Simulation summary

Q: What does r²SCAN give for Al3Ta4 (P6/mmm)?
A: The formation enthalpy is -0.26 eV per atom.

Task: estimate the r²SCAN+U result for AgCeCl6Fr2 (Fm-3m).
Answer: formation enthalpy -2.14 eV per atom

Task: estimate the r²SCAN result for CsNpO6W (Imma).
Answer: formation enthalpy -2.72 eV per atom

Q: What does r²SCAN give for CFe2Ge2ScY (Cm)?
A: The formation enthalpy is -0.54 eV per atom.

Q: What does r²SCAN give for BaCsF3 (C2/c)?
A: The formation enthalpy is -3.59 eV per atom.

Task: estimate the r²SCAN result for Al3Au2HfIrTi2 (Amm2).
Answer: formation enthalpy -0.72 eV per atom

Q: What does r²SCAN give for F7Rb3Ti (P4/mbm)?
A: The formation enthalpy is -3.41 eV per atom.

Q: What does r²SCAN+U+rVV10 give for MgInVCl6 (C2)?
A: The formation enthalpy is -1.58 eV per atom.

Q: What does r²SCAN+rVV10 give for CdPoAt (C2/m)?
A: The formation enthalpy is -0.34 eV per atom.

Task: estimate the r²SCAN+U result for Cs3F8U (P63mc).
Answer: formation enthalpy -3.46 eV per atom

Task: estimate the r²SCAN+rVV10 result for Li2ZrI6 (R-3).
Answer: formation enthalpy -1.22 eV per atom

Task: estimate the r²SCAN+rVV10 result for C11H9ClN2O4 (P-1).
Answer: formation enthalpy -0.08 eV per atom

Task: estimate the r²SCAN result for CCaSbY2 (P4/mmm).
Answer: formation enthalpy -0.75 eV per atom

Task: estimate the r²SCAN result for Rh3Sb4Sr2 (Fmmm).
Answer: formation enthalpy -0.69 eV per atom

Q: What does r²SCAN give for PRh6Y2 (Fm-3m)?
A: The formation enthalpy is -0.89 eV per atom.

Task: estimate the r²SCAN result for MoNi4Pd2 (P1).
Answer: formation enthalpy 0.03 eV per atom

Task: estimate the r²SCAN+rVV10 result for NpSeBr9 (P21/m).
Answer: formation enthalpy -0.78 eV per atom

Task: estimate the r²SCAN+rVV10 result for Na3LaAc2S6 (C2/m).
Answer: formation enthalpy -2.11 eV per atom

Q: What does r²SCAN+U give for F11Hf2LiV (C2/m)?
A: The formation enthalpy is -3.76 eV per atom.

Q: What does r²SCAN+U+rVV10 give for Cs2NiICl6 (I4/mmm)?
A: The formation enthalpy is -1.25 eV per atom.

Q: What does r²SCAN+rVV10 give for PuBrCl3 (Cmcm)?
A: The formation enthalpy is -1.95 eV per atom.

Task: estimate the r²SCAN result for YAu3 (P63/mmc).
Answer: formation enthalpy -0.72 eV per atom

Task: estimate the r²SCAN result for Ir4SiSn3 (Pm).
Answer: formation enthalpy -0.30 eV per atom

Q: What does r²SCAN give for Al2Mg (P63/mmc)?
A: The formation enthalpy is -0.01 eV per atom.